Computed values

CaPtIn5 (P4/mmm)
functional: PBEsol
remark: without LO-TO splitting
top zone-centre optical mode: 197 cm-1

WRu3Cu2 (P4/mmm), in the unit cell of WPt3Cu2
functional: HSE06
density of states N(E) averaged over approximately EF ± 0.2 eV: 1.137 states/eV per atom

Mg2Pd3Sb (P-3m1)
functional: PET-OMAD-S (machine-learned potential)
softest optical mode frequency at q = 0 (negative if unstable): 75.30 cm-1

Sn2Cu (I4/mcm)
functional: r2SCAN
formation enthalpy: 0.16 eV/atom